Calculated properties

1. amorphous SiO2 on amorphous InGaZnO4, In atom (bonded to 5 O at 2.01 to 2.15 Å; 3.8 Å from the defect's centre; 4.8 Å into the amorphous InGaZnO4 from the interface) at interstitial O (charge 0; 3.2 Å into the amorphous InGaZnO4 from the interface) in a stack: r2SCAN ΔSCF on HSE06 geometries (remark: atoms' shifts narrowly missed their lab check; one small model of the interface; includes a wider rearrangement of the stack) In 3d core-level shift (CLS) referenced to the same atom in the defect-free cell -0.02 eV
2. H interstitial in amorphous In-Ga-Zn-O (In:Ga:Zn = 1:4:1), mean over samples: HISS + transition-state theory with r2SCAN prefactors (remark: a learned potential made the glass; the activation energy is too high, to judge by measurements) log10 of the effective defect diffusivity in cm²/s at 100 °C, Fermi level at the conduction band minimum, including trapping at charge -1 -23.8, log10 of the effective defect diffusivity in cm²/s at 200 °C, Fermi level at the conduction band minimum, including trapping at charge -1 -19.0, log10 of the effective defect diffusivity in cm²/s at 300 °C, Fermi level at the conduction band minimum, including trapping at charge -1 -15.9